P63mc MgTe(11-20) on Pnma Ba3GeO(010) by r²SCAN+rVV10 with HSE06 band edges -> valence offset (film less substrate) -2.80 eV, conduction offset (film less substrate) -0.27 eV
RhTe(101̄0)/NaInSe₂(101̄4) by r²SCAN+rVV10 (remark: this method failed a lab check: work of separation) -> work of separation 0.35 J/m²
TaNi₂(112)/LaBO₃(101) interface by r²SCAN+rVV10 with HSE06 band edges (remark: this method failed a lab check: a barrier's change between two metals on one substrate) -> electron barrier 2.33 eV, hole barrier 4.41 eV
Pnma LaLuO3(100) on Fm-3m Ag(110) by r²SCAN+rVV10 (remark: this method missed its lab check) -> static permittivity of the film along the normal 25.5
TaRu/6H-SiC(0001) interface by r²SCAN with HSE06 band edges (remark: this method failed its lab check) -> electron barrier 0.95 eV, hole barrier 1.96 eV
VNi₃(001)/ZnSb(100) by r²SCAN+rVV10 -> shortest distance across 2.32 Å, interface dipole 0.12 eV
Pbca PdS2(001) on Pm-3m TlBr(100) by r²SCAN+rVV10 -> work of separation 0.34 J/m², shortest distance across 3.23 Å, interface dipole 0.17 eV
FeF₂(110)/SrZnO₂(101) interface by r²SCAN+rVV10 with HSE06 band edges -> valence offset (film less substrate) 0.40 eV, conduction offset (film less substrate) 0.25 eV
Zr₅Te₄(100)/GeSe(001) by r²SCAN+rVV10 -> shortest distance across 2.96 Å, interface dipole -0.61 eV
Ag(111)/Si₂CN₄(100) by r²SCAN+rVV10 -> shortest distance across 2.30 Å, interface dipole -0.77 eV
Al0.3125Ga0.6875Sb/InAs on GaSb(001) by HSE06 + SOC -> electron barrier from the first layer into the second -1.190 eV, hole barrier from the first layer into the second 0.469 eV, calculated first layer's gap 0.984 eV, calculated second layer's gap 0.263 eV
film of Sc(0001) on AlN(112̄0) (wurtzite type) by r²SCAN+rVV10 (remark: this method failed its lab check) -> work of separation 2.72 J/m², work of adhesion (at most twice the metal's surface energy) 2.72 J/m², contact angle 35 degrees